ScY2AlO6 (P-6m2); r2SCAN+rVV10; formation enthalpy: -3.74 eV per atom
orthorhombic FeNiF4 (Cmmm); r²SCAN; formation enthalpy: -2.30 eV per atom
CuSnO2 (P4mm); r2SCAN+D3(BJ) (remark: doubtful: it relaxed to a cell whose proportions differ from the given one's by over 8%); formation enthalpy: -0.90 eV per atom
trigonal TiTaAlC (P-3m1), 17% unlike-species pairs, P-3m1 ordering; MACE-MPA-0 (machine-learned potential); formation enthalpy: -0.67 eV per atom
PdCo5Al6 (C2/m); MACE-MPA-0 (machine-learned potential); formation enthalpy: -0.61 eV per atom
Ca2Ir2O5 (Pbam); r²SCAN; formation enthalpy: -1.75 eV per atom
cubic CsPbCl3; PET-OMAD-S (machine-learned potential); formation enthalpy: -1.54 eV per atom
Cs4InNbBr12 (R-3m); LDA (remark: doubtful: it includes the strain energy of another functional's geometry); formation enthalpy: -1.58 eV per atom
tetragonal CdBa2Ca2Pd3O8 (P4/mmm); MACE-MPA-0 (machine-learned potential); formation enthalpy: -1.71 eV per atom
LaNbO4 (P-4m2); PBEsol; formation enthalpy: -2.90 eV per atom
cubic Ti2CrPt (Fm-3m); r²SCAN; formation enthalpy: -0.52 eV per atom
hexagonal ordered W0.5Mo0.5N (P-6m2); MACE-MPA-0 (machine-learned potential); formation enthalpy: -0.34 eV per atom
tetragonal Sr6PbSnO2 (P4/mmm); r²SCAN (remark: doubtful: it includes the strain energy of another functional's geometry); formation enthalpy: -1.66 eV per atom
tetragonal ordered Cs0.6Rb0.4Cl (P4/mmm); PET-MAD-S 1.6 (machine-learned potential); formation enthalpy: -2.24 eV per atom
hexagonal V2Si (P6_3/mmc); r²SCAN (remark: doubtful: it includes the strain energy of another functional's geometry); formation enthalpy: -0.40 eV per atom
orthorhombic Ta2W3CN4 (Amm2); revPBE (remark: doubtful: it includes the strain energy of another functional's geometry); formation enthalpy: -0.39 eV per atom
tetragonal Pb3Sn2ZnS6 (P4mm); PET-MAD-S 1.6 (machine-learned potential); formation enthalpy: -0.56 eV per atom
rhombohedral AlB4N5 (R3m); PBE (remark: doubtful: it includes the strain energy of another functional's geometry); formation enthalpy: -1.03 eV per atom
CaMgPt6O8 (Pm-3); PBE; formation enthalpy: -0.95 eV per atom
rhombohedral KTiPBr (R3m); LDA (remark: doubtful: it includes the strain energy of another functional's geometry); formation enthalpy: -1.03 eV per atom
trigonal ZrSSe (P3m1); PBE+D3(BJ); formation enthalpy: -1.52 eV per atom
tetragonal TiZr2VN4 (P4mm); PBE; formation enthalpy: -1.49 eV per atom
rhombohedral Ge2SnN4 (R3m); PBEsol; formation enthalpy: -0.01 eV per atom
monoclinic ZrTaSi2 (P2_1/m); WC; formation enthalpy: -0.73 eV per atom